Calculations on Ga2SbSe (R-3m) with optB88-vdW+U+SOC yield a computed band gap Eg of 0.00 eV.
Calculations on CaSnO3 (R3c) with SevenNet-0+D3(BJ) (machine-learned potential) yield a formation energy of -2.40 eV/atom.
With Stillinger-Weber (force field), we obtain for Cd2HgZnSe4 (I-4) a bulk elastic modulus of 57 GPa.
When GdAlO3 (Pnma) is measured, the ordered moment is 6.1 μB (for Gd, below 0.83 of the Néel temperature, neutron diffraction). With HSE, we obtain for GdAlO3 (R-3c) a highest spin magnetic moment among all atomic sites of 6.873 Bohr magnetons.
Measurements on Ti2AlC (P63/mmc) find a resistivity of 36 μΩ cm (211 MAX phase, 300 K) and a resistivity of 40 μΩ cm (ceramic). With GGA-PBEsol, we obtain for Ti2AlC MAX phase a basal-plane ρe-ph at 300 K of 8.354 micro-ohm cm, a ρph(300 K) along c of 34.22 micro-ohm cm, an electron-phonon coupling constant λ of 0.151 and a conduction-electron mean free path at 300 K of 15.98 nm.
Calculations on Na2InLaIBr5 (P1) with DFT-LDA yield an atomic volume of 33.0 Å3/atom.
Calculations on CaGa4P4S (R3m) with r²SCAN yield a formation energy of -0.75 eV/atom.
With DFT-LDA, we obtain for YLuO2H2 (P-4m2) a formation energy of -2.57 eV/atom.